DFT results

Q: What does r²SCAN with HSE06 band edges give for antisite Zn on the Ag sublattice in AgZnAlF₆ (P-31c, No. 163)?
A: The (0/+) donor level above the valence band is 3.64 eV, the (0/+) donor level below the conduction band is 1.01 eV, the (-/0) acceptor level above the valence band is 4.25 eV and the (-/0) acceptor level below the conduction band is 0.40 eV.